Zr$_2$RuSi$_2$ in #71, -1% uniaxial strain parallel to [001] / r²SCAN / largest Si–ligand distance in the first coordination shell 2.420 Å / mean lateral strain ε$_{lat}$ 0.202 %
Sn3Si2 in Imm2, -0.5% uniaxial strain along [010] / r²SCAN / largest Si–ligand distance in the first coordination shell 2.622 Å / mean lateral strain ε$_{lat}$ 0.113 %
Sn$_3$SiGe$_4$ in #25, at a pressure of 3 GPa / r²SCAN / largest Si–ligand distance in the first coordination shell 2.558 Å / dilatation ΔV/V -4.486 %
SiSn in #44, -4.5% uniaxial strain parallel to [001] / r²SCAN / largest Si–ligand distance in the first coordination shell 2.598 Å / mean lateral strain ε$_{lat}$ 1.210 %
monoclinic Cu$_2$SiS$_3$, biaxially strained by +3% in the (001) plane / r²SCAN / largest Si–ligand distance in the first coordination shell 2.259 Å / strain perpendicular to the (001) plane -1.848 %
HP1-silicon disulfide, +0.8% uniaxial strain parallel to [010] / HSE06+D3 / largest Si–ligand distance in the first coordination shell 2.132 Å
Si$_2$GeSn in #8, -0.5% uniaxial strain parallel to [010] / r²SCAN / largest Si–ligand distance in the first coordination shell 2.578 Å / mean lateral strain ε$_{lat}$ 0.097 %
Si (silicon) in #12, +1% uniaxial strain parallel to [100] / r²SCAN / largest Si–ligand distance in the first coordination shell 2.423 Å / mean lateral strain ε$_{lat}$ -0.205 %
Ge$_2$SiN$_4$ in #74, biaxially strained by -2.25% in the (001) plane / r²SCAN / largest Si–ligand distance in the first coordination shell 1.908 Å / strain perpendicular to the (001) plane 1.840 %
Sn$_4$SiGe$_5$ in #44, biaxially strained by -2% in the (010) plane / r²SCAN / largest Si–ligand distance in the first coordination shell 2.475 Å / strain perpendicular to the (010) plane 1.388 %
SnSiGe$_2$ in #25 / r²SCAN / largest Si–ligand distance in the first coordination shell 2.576 Å
CoAlSi in #11, at a pressure of 9 GPa / r²SCAN / largest Si–ligand distance in the first coordination shell 2.797 Å / dilatation ΔV/V -5.163 %